Formula & Case & Theory & Remark & Result \\
\hline
unmodified ruthenium (0001) & ordered monolayer of the thiol C6H6S (R-SH → RS* + ½ H2, R = phenyl), Γ = 3.17 molecules nm⁻², 1/cell & rev-vdW-DF2 & not checked against measurements; a ring has leant over, and binds through its carbons & reaction energy per molecule (from the uncoated surface and the gas, negative if favourable) -2.75 eV; reaction energy per area (from the uncoated surface and the gas, negative if favourable) -8.7 eV/nm² \\
bare AlN(10-10) & ordered monolayer of the phosphonic acid C11H25O3P (R-PO(OH)2 → RPO3H* + H*, R = undecyl, H* on a surface anion), 3.24 molecules per nm², 1 per cell & optB88-vdW on rev-vdW-DF2 geometries & not checked against measurements; protons moved, so the layer isn't quite the equation's product & reaction energy per molecule (from the uncoated surface and the gas, negative if favourable) -7.83 eV \\
unmodified rhodium (111) & ordered monolayer of the phosphonic acid C12H11O3P (R-PO(OH)2 → RPO3H* + ½ H2, R = biphenyl-4-yl), Γ = 4.02 molecules nm⁻², 2/cell & r²SCAN+rVV10 on rev-vdW-DF2 geometries & not checked against measurements & reaction energy per molecule (from the uncoated surface and the gas, negative if favourable) -2.58 eV; work function of the uncoated surface 5.24 eV \\
bare (100)-oriented TiN surface & ordered monolayer of the sulfonic acid C6H6O3S (R-SO3H → RSO3* + ½ H2, R = phenyl), Γ = 3.74 molecules nm⁻², 1/cell & BEEF-vdW on rev-vdW-DF2 geometries & not checked against measurements & reaction energy per molecule (from the uncoated surface and the gas, negative if favourable) -2.49 eV; work function of the uncoated surface 3.15 eV \\
unmodified aluminum (111) & ordered monolayer of the phosphonic acid C12H24F3O3P (R-PO(OH)2 → RPO3H* + ½ H2, R = 12,12,12-trifluorododecyl), Γ = 4.84 molecules nm⁻², 1/cell & r²SCAN+rVV10 on rev-vdW-DF2 geometries & not checked against measurements; a thicker slab binds a little more weakly & reaction energy per molecule (from the uncoated surface and the gas, negative if favourable) -3.48 eV \\
bare (100)-oriented MgO surface & ordered monolayer of the alcohol C10H5F17O (R-OH → RO* + H*, R = 1H,1H,2H,2H-perfluorodecyl, H* on a surface anion), Γ = 2.84 molecules nm⁻², 1/cell & optB88-vdW on rev-vdW-DF2 geometries & not checked against measurements; protons moved, so the layer isn't quite the equation's product & reaction energy per molecule (from the uncoated surface and the gas, negative if favourable) -1.84 eV \\
bare tetragonal SrTiO3(001), TiO2-ended & ordered monolayer of the carboxylic acid C19H38O2 (R-COOH → RCOO* + H*, R = octadecyl, H* on a surface anion), Γ = 3.3 molecules nm⁻², 1/cell & r²SCAN+rVV10 on rev-vdW-DF2 geometries & not checked against measurements & reaction energy per molecule (from the uncoated surface and the gas, negative if favourable) -3.89 eV \\
bare Cu(100) & ordered monolayer of the amine C6H7N (R-NH2 → RNH2*, R = phenyl), 4.51 molecules per nm², 2 per cell & BEEF-vdW on rev-vdW-DF2 geometries & not checked against measurements; not every molecule is bonded to the surface & reaction energy per molecule (from the uncoated surface and the gas, negative if favourable) -0.54 eV \\
hydroxylated m-HfO$_2$($\bar{1}$11) surface, 2.3 terminal OH groups and 2.3 bridging OH groups per nm² & ordered monolayer of the aminosilane C22H49NSi (O-H* + R-SiMe2(NMe2) → O-SiMe2R* + HNMe2, R = octadecyl), Γ = 2.29 molecules nm⁻², 1/cell & rev-vdW-DF2 & not checked against measurements & reaction energy per molecule (from the uncoated surface and the gas, negative if favourable) -2.35 eV; reaction energy per area (from the uncoated surface and the gas, negative if favourable) -5.4 eV/nm² \\
bare rutile TiO2(110) & ordered monolayer of the thiol C2H6S (R-SH → RS* + H*, R = ethyl, H* on a surface anion), 5.23 molecules per nm², 2 per cell & optB88-vdW on rev-vdW-DF2 geometries & not checked against measurements; sensitive to the slab's thickness; not every molecule is bonded to the surface; protons moved, so the layer isn't quite the equation's product & reaction energy per molecule (from the uncoated surface and the gas, negative if favourable) -0.89 eV \\
unmodified tantalum (110) & ordered monolayer of the thiol C6H5F9S (R-SH → RS* + ½ H2, R = 1H,1H,2H,2H-perfluorohexyl), Γ = 3.26 molecules nm⁻², 1/cell & BEEF-vdW on rev-vdW-DF2 geometries & not checked against measurements & reaction energy per molecule (from the uncoated surface and the gas, negative if favourable) -3.16 eV; work function of the uncoated surface 4.99 eV \\
bare wurtzite ZnO(10-10) & ordered monolayer of the amine C4H11N (R-NH2 → RNH2*, R = butyl), 2.98 molecules per nm², 1 per cell & rev-vdW-DF2 & not checked against measurements & reaction energy per molecule (from the uncoated surface and the gas, negative if favourable) -1.81 eV; reaction energy per area (from the uncoated surface and the gas, negative if favourable) -5.4 eV/nm² \\
bare RuAl(110) & ordered monolayer of the carboxylic acid C9H18O2 (R-COOH → RCOO* + ½ H2, R = octyl), 3.19 molecules per nm², 2 per cell & optB88-vdW on rev-vdW-DF2 geometries & not checked against measurements; r2SCAN+rVV10's magnetism here may be an artefact & reaction energy per molecule (from the uncoated surface and the gas, negative if favourable) -2.19 eV \\
unmodified platinum (111) & ordered monolayer of the amine C8H19N (R-NH2 → RNH2*, R = octyl), Γ = 3.75 molecules nm⁻², 1/cell & r²SCAN+rVV10 on rev-vdW-DF2 geometries & not checked against measurements & reaction energy per molecule (from the uncoated surface and the gas, negative if favourable) -1.89 eV; work function of the uncoated surface 5.85 eV \\
unmodified cobalt (0001) & ordered monolayer of the carboxylic acid C11H5F17O2 (R-COOH → RCOO* + ½ H2, R = 1H,1H,2H,2H-perfluorodecyl), Γ = 3.17 molecules nm⁻², 1/cell & r²SCAN+rVV10 on rev-vdW-DF2 geometries & not checked against measurements & reaction energy per molecule (from the uncoated surface and the gas, negative if favourable) -1.86 eV; work function of the uncoated surface 5.11 eV \\
bare GaN(10-10) & ordered monolayer of the thiol C2H6S (R-SH → RS* + H*, R = ethyl, H* on a surface anion), 2.43 molecules per nm², 2 per cell & BEEF-vdW on rev-vdW-DF2 geometries & not checked against measurements & reaction energy per molecule (from the uncoated surface and the gas, negative if favourable) -2.55 eV \\
unmodified gold (111) & ordered monolayer of the sulfonic acid C6H6O3S (R-SO3H → RSO3* + ½ H2, R = phenyl), Γ = 4.58 molecules nm⁻², 2/cell & optB88-vdW on rev-vdW-DF2 geometries & not checked against measurements; without the herringbone reconstruction & reaction energy per molecule (from the uncoated surface and the gas, negative if favourable) -0.75 eV \\
unmodified niobium (110) & ordered monolayer of the thiol C10H5F17S (R-SH → RS* + ½ H2, R = 1H,1H,2H,2H-perfluorodecyl), Γ = 3.26 molecules nm⁻², 1/cell & r²SCAN+rVV10 on rev-vdW-DF2 geometries & not checked against measurements & reaction energy per molecule (from the uncoated surface and the gas, negative if favourable) -3.83 eV; work function of the uncoated surface 4.67 eV \\
unmodified titanium (0001) & ordered monolayer of the thiol C18H38S (R-SH → RS* + ½ H2, R = octadecyl), Γ = 3.85 molecules nm⁻², 2/cell & optB88-vdW on rev-vdW-DF2 geometries & not checked against measurements; r2SCAN+rVV10's magnetism here may be an artefact; without spin, though the layer may be magnetic & reaction energy per molecule (from the uncoated surface and the gas, negative if favourable) -4.93 eV \\
bare W(110) & ordered monolayer of the phosphonic acid C7H9O3P (R-PO(OH)2 → RPO3H* + ½ H2, R = benzyl), 4.04 molecules per nm², 2 per cell & optB88-vdW on rev-vdW-DF2 geometries & not checked against measurements & reaction energy per molecule (from the uncoated surface and the gas, negative if favourable) -3.34 eV \\
bare CoSi2(111), ending in a Si-Co-Si trilayer & ordered monolayer of the amine C4H11N (R-NH2 → RNH2*, R = butyl), 5.47 molecules per nm², 2 per cell & rev-vdW-DF2 & not checked against measurements; not every molecule is bonded to the surface & reaction energy per molecule (from the uncoated surface and the gas, negative if favourable) -0.83 eV; reaction energy per area (from the uncoated surface and the gas, negative if favourable) -4.5 eV/nm² \\
unmodified iridium (111) & ordered monolayer of the phosphonic acid C11H26NO3P (R-PO(OH)2 → RPO3H* + ½ H2, R = 11-aminoundecyl), Γ = 3.93 molecules nm⁻², 1/cell & r²SCAN+rVV10 on rev-vdW-DF2 geometries & not checked against measurements; a thicker slab probably binds a little more strongly & reaction energy per molecule (from the uncoated surface and the gas, negative if favourable) -2.48 eV \\
4H-SiC(0001), with one OH on each top Si atom & ordered monolayer of the aminosilane C10H17NSi (O-H* + R-SiMe2(NMe2) → O-SiMe2R* + HNMe2, R = phenyl), 2.44 molecules per nm², 1 per cell & optB88-vdW on rev-vdW-DF2 geometries & not checked against measurements; on the hexagonally stacked one of this polytype's two terraces & reaction energy per molecule (from the uncoated surface and the gas, negative if favourable) -0.26 eV \\
bare rutile GeO2(110) & ordered monolayer of the carboxylic acid C19H38O2 (R-COOH → RCOO* + H*, R = octadecyl, H* on a surface anion), 4.2 molecules per nm², 3 per cell & r²SCAN+rVV10 on rev-vdW-DF2 geometries & not checked against measurements; sensitive to the slab's thickness & reaction energy per molecule (from the uncoated surface and the gas, negative if favourable) -3.45 eV \\